## defect chalcopyrite zinc gallium selenide
PET-OMAD-S (machine-learned potential) results
elastic tensor component C44: 37.34 GPa
ν_VRH: 0.230
longitudinal wave speed cL in a polycrystal: 3.820 km/s
transverse elastic wave velocity in the polycrystal: 2.264 km/s
Debye characteristic temperature from elastic data: 260.6 K

## AsCMoTa [P3m1]
SevenNet-l3i5 (machine-learned potential) results
elastic tensor component C44: 75.61 GPa
ν_VRH: 0.327
longitudinal wave speed cL in a polycrystal: 5.205 km/s
transverse elastic wave velocity in the polycrystal: 2.638 km/s
Debye characteristic temperature from elastic data: 367.1 K

## CdPbSe3Sn [P3m1]
PET-OMAD-S (machine-learned potential) results
elastic tensor component C44: 30.35 GPa
ν_VRH: 0.316
longitudinal wave speed cL in a polycrystal: 3.427 km/s
transverse elastic wave velocity in the polycrystal: 1.776 km/s
Debye characteristic temperature from elastic data: 200.8 K

## B2 RuZr
GGA-PBEsol results
elastic tensor component C44: 67.83 GPa
direction-averaged Drude plasma frequency: 4.962 eV
ρ × λ (directional average): 15.69 10⁻¹⁶ Ω m²
ν_VRH: 0.313
longitudinal wave speed cL in a polycrystal: 5.745 km/s
transverse elastic wave velocity in the polycrystal: 2.996 km/s

## AlGaInP3 [P3m1]
PET-OMAD-S+D3(BJ) (machine-learned potential) results
elastic tensor component C44: 31.42 GPa
ν_VRH: 0.299
estimated Vickers hardness (empirical correlation): 5.515 GPa
longitudinal wave speed cL in a polycrystal: 5.686 km/s
transverse elastic wave velocity in the polycrystal: 3.042 km/s
Debye characteristic temperature from elastic data: 364.6 K

## zinc germanium nitride [R-3m]
PET-MAD-S 1.6+D3(BJ) (machine-learned potential) results
elastic tensor component C44: 68.32 GPa
ν_VRH: 0.288
longitudinal wave speed cL in a polycrystal: 7.126 km/s
transverse elastic wave velocity in the polycrystal: 3.888 km/s
Debye characteristic temperature from elastic data: 612.3 K

## AlP2Sc [P-4m2]
PET-MAD-S 1.6 (machine-learned potential) results
elastic tensor component C44: 12.03 GPa
ν_VRH: 0.395
longitudinal wave speed cL in a polycrystal: 6.422 km/s
transverse elastic wave velocity in the polycrystal: 2.677 km/s
Debye characteristic temperature from elastic data: 315.5 K

## AlMo2Ti [P4/mmm]
PET-OMAD-S (machine-learned potential) results
elastic tensor component C44: 48.33 GPa
ν_VRH: 0.325
longitudinal wave speed cL in a polycrystal: 5.726 km/s
transverse elastic wave velocity in the polycrystal: 2.914 km/s
Debye characteristic temperature from elastic data: 391.6 K

## L12 InPt3 [Pm-3m]
GGA-PBEsol results
elastic tensor component C44: 97.46 GPa
ν_VRH: 0.350
longitudinal wave speed cL in a polycrystal: 4.259 km/s
transverse elastic wave velocity in the polycrystal: 2.045 km/s
Debye characteristic temperature from elastic data: 272.1 K
measured: Debye temperature = 272 K (Cu3Au type, calorimetric, extrapolated to 0 K)

## B2NP [P-4m2]
PET-OMAD-S (machine-learned potential) results
elastic tensor component C44: 229.1 GPa
ν_VRH: 0.172
estimated Vickers hardness (empirical correlation): 28.35 GPa
longitudinal wave speed cL in a polycrystal: 12.18 km/s
transverse elastic wave velocity in the polycrystal: 7.667 km/s
Debye characteristic temperature from elastic data: 1224 K

## N2NbTi [P-6m2]
MACE-MPA-0 (machine-learned potential) results
elastic tensor component C44: 152.3 GPa
ν_VRH: 0.247
longitudinal wave speed cL in a polycrystal: 8.717 km/s
transverse elastic wave velocity in the polycrystal: 5.055 km/s
Debye characteristic temperature from elastic data: 771.1 K

## NaCl-type lanthanum monotelluride
GGA-PBEsol results
elastic tensor component C44: 7.93 GPa
ν_VRH: 0.333

## Ti2Sn [P63/mmc]
GGA-PBEsol results
elastic tensor component C44: 54.15 GPa
ν_VRH: 0.280
longitudinal wave speed cL in a polycrystal: 5.616 km/s
transverse elastic wave velocity in the polycrystal: 3.105 km/s
Debye characteristic temperature from elastic data: 395.2 K

## AlIrRhTi [P4mm]
MACE-MPA-0 (machine-learned potential) results
remark: doubtful: the cell is unstable against strain in DFT
elastic tensor component C44: 96.66 GPa
ν_VRH: 0.393

## CN2Zr3 [P-3m1]
PET-MAD-S 1.6 (machine-learned potential) results
elastic tensor component C44: 169.2 GPa
ν_VRH: 0.220
longitudinal wave speed cL in a polycrystal: 7.708 km/s
transverse elastic wave velocity in the polycrystal: 4.618 km/s
Debye characteristic temperature from elastic data: 655.8 K